Calculated properties

Compound, Symmetry, Functional, ΔE_f [eV/atom]
YScAlInN₄, "Pmm2, No. 25", LDA, -1.30